Calculated properties

RbMnF$_4$·H$_2$O in C2/c, monoclinic
functional: r2SCAN+U
electron occupation of the 4p subshell per rubidium atom: 6.0
mean energy of the filled rubidium 4p states measured from the valence band edge: -8.67 eV
electron occupation of the 3d subshell per manganese atom: 4.8
mean energy of the filled manganese 3d states measured from the valence band edge: -3.57 eV
electron occupation of the 2p subshell per oxygen atom: 5.0
mean energy of the filled oxygen 2p states measured from the valence band edge: -4.32 eV

Ca4BiSbS in I4mm
functional: r2SCAN+rVV10
electron occupation of the 5p subshell per antimony atom: 4.9
mean energy of the filled antimony 5p states measured from the valence band edge: -1.51 eV
electron occupation of the 3p subshell per sulfur atom: 5.4
mean energy of the filled sulfur 3p states measured from the valence band edge: -4.31 eV

AuPuRbSe$_3$ in Cmcm, orthorhombic
functional: r2SCAN+rVV10
m$_h$* along c: 0.77 m_e
hole effective mass along [100]: 3.6 m_e

O$_8$RuS$_2$ in C2/m, monoclinic
functional: r2SCAN+rVV10
electron occupation of the 4d subshell per ruthenium atom: 5.9
mean energy of the filled ruthenium 4d states measured from the valence band edge: -2.83 eV
electron occupation of the 3p subshell per sulfur atom: 1.3
mean energy of the filled sulfur 3p states measured from the valence band edge: -6.91 eV
electron occupation of the 2p subshell per oxygen atom: 4.7
mean energy of the filled oxygen 2p states measured from the valence band edge: -3.82 eV

As$_2$CuLaZn in P3m1, trigonal
functional: DFT (r2SCAN)
m$_e$*: 0.36 m_e

C13H11FO4 in P-1
functional: r2SCAN+rVV10
formation energy: -0.35 eV atom⁻¹

C$_7$H$_{12}$N$_2$O$_3$ in P-1, triclinic
functional: r2SCAN+rVV10
shortest H–O distance: 1.01 Å
shortest C–H distance: 1.08 Å
shortest C–O distance: 1.25 Å
shortest C–N distance: 1.33 Å

CaGeI$_4$ in C2/m, monoclinic
functional: r2SCAN+rVV10 shifted to the HSE06 gap
index of refraction at 589 nm approximately perpendicular to the bc-plane: 2.45
refractive index at 6° from [001] at a wavelength of 589 nm: 2.50
refractive index along the b axis at 589 nm: 2.57